Calculated properties

Crystal	Space group	Case	Method	Remark	Result
La2S2Po	P-3m1	-	HSE06	-	formation energy -2.19 eV per atom
Sc3SeS2	Immm	(001) slab, 11.1 Å film	optB86b-vdW	doubtful: it includes the strain energy of another functional's geometry	surface energy 1.40 J/m²
Ni-Au-Cu compound Ni2AuCu	P4mm	-	PBEsol	-	net magnetic moment 0.22 μB per atom
rubidium gold bromide (Rb4AuBr3)	Cmmm	neutral V_Au, 32-atom cell	PBEsol	-	net spin moment of the cell 1 μB; largest spin moment on one atom 0.021 μB
indium gallium aluminum nitride (InGa6AlN8)	F-43m	neutral In_i, 32-atom cell	optB88-vdW	-	calculated widest gap near the Fermi level 1.101 eV; calculated gap between filled and empty levels 0.000 eV
Pd-Au-Cu compound Pd2AuCu2	C2/m	(001) slab, 4.3 Å film	r²SCAN+SOC	-	density of states within about 0.2 eV of the Fermi level 0.517 states/eV per atom
Zr3TaSe7Te	Cm	two-dimensional structure, 2 layers	rVV10	-	calculated band gap 0.00 eV
AgCu2Al	P4mm	-	PBEsol	without LO-TO splitting	highest zone-center phonon frequency 281 cm⁻¹
scandium platinum zinc silicide (Sc3PtZn3Si2)	P-62m	-	HSE06	doubtful: it includes the strain energy of another functional's geometry	formation energy -0.84 eV per atom
BaSbAsP	C2	-	HSEsol	-	density of states within about 0.4 eV of the Fermi level 0.040 states/eV per atom
La-Cu-Sn compound La2CuSn6	Amm2	-	r2SCAN	doubtful	density of states within about 0.2 eV of the Fermi level 0.212 states/eV per atom
RhCo4	R-3m	-	PBEsol	-	density of states within about 0.2 eV of the Fermi level 1.265 states/eV per atom; spin polarisation near the Fermi level -39.96 %; shear modulus (Hill average) 117.8 GPa; Young's modulus (Hill average) 303.1 GPa; elastic constant C11 429.6 GPa; elastic constant C12 156.3 GPa